DFT results

Zr3Cu4Ga2 in P-62m by r2SCAN meta-GGA => formation energy per atom -0.4 eV/atom
VCa3N3 in Cmcm by rVV10 (remark: doubtful: it includes the strain energy of another functional's geometry) => formation energy per atom -1.2 eV/atom
HfSnO3 in R3m by HSE06 hybrid DFT => formation energy per atom -2.5 eV/atom
Mg3P2 in P-3m1 by r2SCAN meta-GGA => formation energy per atom -0.8 eV/atom [experimental value: Mg3P2 (Ia-3): formation enthalpy = -464 kJ/mol (298 K)]